With TASK on r2SCAN geometries, we obtain for AlN:Sn (P63mc, [Sn] = 3.0×10²¹ cm⁻³, 6.25% of Al sites) (periodic array of neutral dopants, at the undoped r2SCAN lattice, no spin-orbit coupling) (remark: not checked against measurements; its carriers are neither clearly free nor bound) a shift of the valence band edge on doping (aligned at the host's cores) of -0.025 eV, a spectral weight kept by the valence band edge of 89 %, a share of the valence band edge on Sn of 1.9 % and a spin splitting of the valence band edge (minority minus majority) of 0.089 eV.
With TASK on r2SCAN+rVV10 geometries, we obtain for 2H-WSe2 (P63/mmc) with F on 6.25% of the Se sites (2.0×10²¹ cm⁻³) (bulk layered crystal, periodic array of neutral dopants, at the undoped r2SCAN+rVV10 lattice, site symmetry m, no spin-orbit coupling) (remark: not checked against measurements; another form is close in energy, and other methods may prefer it) a shift of the valence band edge on doping (aligned at the host's cores) of -0.034 eV, a spectral weight kept by the valence band edge of 94 %, a share of the valence band edge on F of 0.6 %, a spin splitting of the valence band edge (minority minus majority) of 0.065 eV, a shift of the conduction band edge on doping (aligned at the host's cores) of 0.046 eV and a spectral weight kept by the conduction band edge of 72 %.
Calculations on P63mc 4H-SiC with 1.56% substitution of Si by Mn (7.6×10²⁰ cm⁻³) (periodic array of neutral dopants, site beside 4 C (quasi-cubic), at the undoped r2SCAN lattice, site symmetry 3m, no spin-orbit coupling) with TASK on r2SCAN geometries (remark: not checked against measurements; another form is close in energy, and other methods may prefer it) yield a shift of the valence band edge on doping (aligned at the host's cores) of -0.067 eV, a spectral weight kept by the valence band edge of 86 %, a share of the valence band edge on Mn of 1.3 %, a spin splitting of the valence band edge (minority minus majority) of 0.033 eV, a shift of the conduction band edge on doping (aligned at the host's cores) of -0.003 eV and a spectral weight kept by the conduction band edge of 79 %.
With HSE06 on r2SCAN geometries, we obtain for GaP (F-43m) with Si on 3.12% of the Ga sites (7.7×10²⁰ cm⁻³) (periodic array of neutral dopants, at the undoped r2SCAN lattice, no spin-orbit coupling) (remark: not checked against measurements) a shift of the valence band edge on doping (aligned at the host's cores) of -0.054 eV, a spectral weight kept by the valence band edge of 99 %, a share of the valence band edge on Si of 0.4 %, a shift of the conduction band edge on doping (aligned at the host's cores) of -0.117 eV, a spectral weight kept by the conduction band edge of 91 % and a share of the conduction band edge on Si of 4.5 %.
With HSE06 on r2SCAN geometries, we obtain for Be-substituted GaAlAs2 (P-4m2, 6.25% of Al atoms replaced, dopant density 6.8×10²⁰ cm⁻³) (ordered alloy, periodic array of neutral dopants, at the undoped r2SCAN lattice, no spin-orbit coupling) (remark: not checked against measurements) a shift of the valence band edge on doping (aligned at the host's cores) of 0.104 eV, a spectral weight kept by the valence band edge of 99 %, a share of the valence band edge on Be of 0.7 %, a shift of the conduction band edge on doping (aligned at the host's cores) of 0.040 eV, a spectral weight kept by the conduction band edge of 100 % and a share of the conduction band edge on Be of 0.3 %.